phonons alone in r²SCAN, at 300 K gives Cu7Al2Sn (space group Amm2, #38) an electron λ_mfp (300 K, r2SCAN) of 16.2 nm.